| Compound | Functional | Depth of the first electron [eV] | Relaxation energy of the first electron [eV] | Correlation energy U [eV] | Binding energy [eV] |
|---|---|---|---|---|---|
| 3-fold VO beside the dopant in Mg-doped polar HfO2 with Δμ(O) = −2 eV | VASP (PBEsol, Makov-Payne) | 1.06 | 1.04 | 0.339 | 1.67 |